Crystal & System & Method & Remark & Cross section at the 1st of 3 maxima in the O K-edge NEXAFS spectrum [Mb] & O K-edge XANES peak height (absolute cross section, 2nd of 3 peaks) [Mb] & Oxygen K-edge X-ray absorption cross section at peak 3 of 3 [Mb] \\
\hline
amorphous In-Ga-Zn oxide (In:Ga:Zn = 1:2:1) & O atom (neighbours Ga at 1.82 Å (which has 4 O), Ga at 1.95 Å (5 O), Ga at 1.98 Å (5 O)), defect-free, quenched sample 8, 1 eV broadening, energy scale calibrated to ZnO's measured peak & r2SCAN with half a core hole & not checked against measurements; a learned potential made the glass & 1.09 & 0.97 & 0.99 \\